tetragonal GaSnGe2 (space group #122) by DFT-r2SCAN -> bulk resistivity times mean free path along the axis where the product is largest 16.0 ×10⁻¹⁶ Ω m²
trigonal Sc2HfRu3 (space group #164) by DFT-r2SCAN -> bulk resistivity times mean free path along the axis where the product is largest 9.90 ×10⁻¹⁶ Ω m²
orthorhombic Ca2AlGe3 (space group #62) by DFT-r2SCAN -> bulk resistivity times mean free path along the axis where the product is largest 238 ×10⁻¹⁶ Ω m²
Ti3Sn (space group I4/mmm) by DFT-r2SCAN -> bulk resistivity times mean free path along the axis where the product is largest 37.6 ×10⁻¹⁶ Ω m²
tetragonal La3Rh7B2 (space group #139) by DFT-r2SCAN -> bulk resistivity times mean free path along the axis where the product is largest 91.8 ×10⁻¹⁶ Ω m², spin polarisation of the current -8 %
Hf4NSe5 (space group C2/m) by DFT-r2SCAN -> bulk resistivity times mean free path along the axis where the product is largest 177 ×10⁻¹⁶ Ω m²
orthorhombic Y6Au2Al (space group #71) by DFT-r2SCAN -> bulk resistivity times mean free path along the axis where the product is largest 34.6 ×10⁻¹⁶ Ω m²
Dy2Al (space group Pnma) by DFT-r2SCAN -> bulk resistivity times mean free path along the axis where the product is largest 32.0 ×10⁻¹⁶ Ω m²
rhombohedral CrVSe3 (space group #148) by DFT-r2SCAN -> bulk resistivity times mean free path along the axis where the product is largest 195 ×10⁻¹⁶ Ω m², spin polarisation of the current 83 %
rhombohedral Mg2Ni3Sn (space group #166) by DFT-r2SCAN -> bulk resistivity times mean free path along the axis where the product is largest 23.1 ×10⁻¹⁶ Ω m²
Sc2Pd5Ag (space group Pbam) by DFT-r2SCAN -> bulk resistivity times mean free path along the axis where the product is largest 23.6 ×10⁻¹⁶ Ω m²
orthorhombic SrCaCuGa (space group #38) by DFT-r2SCAN -> bulk resistivity times mean free path along the axis where the product is largest 51.5 ×10⁻¹⁶ Ω m²
NiMnTe2 (space group P21/c) by r2SCAN+rVV10 -> bulk resistivity times mean free path along the axis where the product is largest 66.7 ×10⁻¹⁶ Ω m², spin polarisation of the current 59 %
tetragonal Mn2Fe (space group #139) by DFT-r2SCAN -> bulk resistivity times mean free path along the axis where the product is largest 188 ×10⁻¹⁶ Ω m²
orthorhombic MoIrPt2 (space group #25) by DFT-r2SCAN -> bulk resistivity times mean free path along the axis where the product is largest 12.3 ×10⁻¹⁶ Ω m²
4H-BaCrO3 (space group #194) by r2SCAN+U -> bulk resistivity times mean free path along the axis where the product is largest 41.1 ×10⁻¹⁶ Ω m², spin polarisation of the current 100 %
Sc6VBi2 (space group P-62m) by DFT-r2SCAN -> bulk resistivity times mean free path along the axis where the product is largest 84.6 ×10⁻¹⁶ Ω m², spin polarisation of the current 23 %
rhombohedral Y8GaP3Se4 (space group #166) by DFT-r2SCAN -> bulk resistivity times mean free path along the axis where the product is largest 30.7 ×10⁻¹⁶ Ω m²
rhombohedral MnNi4Ga3 (space group #166) by DFT-r2SCAN -> bulk resistivity times mean free path along the axis where the product is largest 15.9 ×10⁻¹⁶ Ω m², spin polarisation of the current 35 %
tetragonal Fe6Zn2C (space group #123) by DFT-r2SCAN -> bulk resistivity times mean free path along the axis where the product is largest 20.8 ×10⁻¹⁶ Ω m², spin polarisation of the current 55 %
monoclinic Zr4NiCuP2 (space group #6) by DFT-r2SCAN -> bulk resistivity times mean free path along the axis where the product is largest 37.1 ×10⁻¹⁶ Ω m², spin polarisation of the current 18 %
hexagonal Sc2AlN (space group #194) by DFT-r2SCAN -> bulk resistivity times mean free path along the axis where the product is largest 48.0 ×10⁻¹⁶ Ω m²
tetragonal Ag2Ga2Bi (space group #127) by DFT-r2SCAN -> bulk resistivity times mean free path along the axis where the product is largest 12.7 ×10⁻¹⁶ Ω m²
hexagonal Hf4GeC2As (space group #187) by DFT-r2SCAN -> bulk resistivity times mean free path along the axis where the product is largest 48.7 ×10⁻¹⁶ Ω m²